Formula & Symmetry & Case & Functional & Result \\
\hline
Na2BaMgP2O8 & P-3 & (0001) slab, outermost layer half a layer of Ba, subsurface O & r2SCAN & outer atoms move out from slab middle (Ba) -0.15 Å \\
Gd5Ir2 & C2/c & (100) surface, ending in Gd over Ir & r2SCAN & tensile surface stress averaged over directions 0.9 N/m \\
RbMnF4·H2O & C2/c & (10-1) slab, outermost layer H, subsurface HO, from the bulk band edges & HSE06 & ionization potential 7.28 eV \\
SnTlPS4 & Pna2_1 & (010) slab, outermost layer Tl (out of TlPS), subsurface S, S, PS (out of TlPS), Sn, S, S, Sn, TlPS, S, S, S, S, TlPS and Sn & r2SCAN+rVV10 & tensile surface stress averaged over directions 0.1 N/m \\